At the PBEsol level, In3ScO6 [R-3] (R-3 chemical order, 50% hetero-pairs) shows a mean electron mass of 0.26 electron masses.
According to PBE, Co2SbAsS2 [P21] (+0.8% equibiaxial strain in (001)) (remark: doubtful) has a mean electron mass of 3.03 electron masses.